Computed values

## tetragonal MgCdGe<sub>2</sub>P<sub>4</sub> [#82], sodium substituting for magnesium (NaMg)
r2SCAN, against HSE06's band edges results
defect acceptor level above the valence band edge: 0.28 eV
depth ΔE of the deepest defect level from the closer of E<sub>c</sub> and E<sub>v</sub>: 0.28 eV

## cubic GeSi<sub>7</sub> [#215], phosphorus at an interstitial site (P<sub>i</sub>)
r²SCAN results
volume occupied by a single inserted P atom: 18.0 Å³
change in total magnetization of the cell upon insertion of one P atom: 0.00 Bohr magnetons